Computed values

With B2GP-PLYP-D3(BJ)//ωB97X-D3(BJ), we obtain for gaseous Ni(CO)2(PF3) (name: dicarbonyl(trifluorophosphine)nickel) (remark: not checked against measurements) an adiabatic electron affinity of 1.33 eV and an anion vertical detachment energy of 1.55 eV.
With HSE06, we obtain for a F substitutional on O in monoclinic HfO2 (3-fold Hf-coordinated O site, mean distance 2.08 Å, total magnetic moment 1 μB for q = 0 and 0 μB for q = -1) (remark: the host also self-traps holes; such energies were too low in their lab check) a vertical emission energy if radiative (hole capture at charge -1) of 4.87 eV.
Calculations on the Σ3 (112)[1-10] symmetric tilt grain boundary in CsCl-type RuAl with RPBE (remark: not checked against measurements) yield a grain boundary energy of 0.557 J/m².
With r2SCAN-D4//ωB97X-D3(BJ), we obtain for the gas-phase oxidative addition RhCp + CH3OH → RhH(CH3O)Cp (remark: the same calculation in ωB97M-V missed its lab check on activation energies) an activation enthalpy at 298 K (from separated reactants, triplet path) of -17.9 kJ/mol.